CsKZn2P2 [P-3m1] was studied in HSE, where its calculated band gap equals 1.32 eV.
tetragonal MnPt₈ [I4/mmm] was studied in HSEsol, where its net moment equals 0.75 μB per atom.